DFT results

At the rev-vdW-DF2//r2SCAN+rVV10 level, a neutral Mg atom on Ga's site in hydrogen-covered GaN(0001) (H coverage of 3/4 monolayer, surface supercell of 1.05 nm²) (remark: r2SCAN+rVV10 missed its lab check; the polar slab has an unscreened field) shows a segregation energy from the fifth atomic layer to the top atomic layer (a threefold site) (negative if favourable) of -0.32 eV and a ΔE_seg from the 5th to the 3rd atomic layer (negative favours segregation) of 0.00 eV.